Calculated properties

clean NiSi(010) surface (indexed in Pnma with b as the shortest axis), Cl atom (bonded to Si of the surface; one of 2 alike) of reacted SnCl4 (split into Cl2Sn (on Ni and Si) and 2 × Cl (on Si)), coverage 0.89 per nm²
functional: r²SCAN+rVV10
remark: the thin slab distorts; the surface is metastable, as it has a lower form; other products may be lower
bond length between adsorbate Cl and surface Si: 2.11 Å
height relative to the topmost heavy atom of the surface before adsorption: 2.0 Å

amorphous SiO2 with 4.1 OH per nm², reaction O-H* + Ru(PhEt)(Et-chd) → O-Ru(PhEt)(Et-chd·H)* (Ru(PhEt)(Et-chd) = (1-ethyl-1,4-cyclohexadiene)(ethylbenzene)ruthenium) at a full inhibitor layer of (dimethylamino)trimethylsilane (bound by SiMe3(NMe2) + H* → SiC3H9* + C2H7N; 2.8 per nm²), 1.45 nm² cell
functional: r²SCAN+rVV10
remark: not checked against measurements; a spectator ligand has slipped on or left its metal; one patch of a glass that a learned potential made; the slab has a lower form
reaction energy to the adsorbed products, relative to the separated reactants: 2.08 eV